DFT results

At the PBEsol level, Cd₃MgSe₃Te (space group P3m1, no. 156) (ε_[112̄0] = +1%, uniaxial) shows a volume per atom of 29.4 Å3/atom.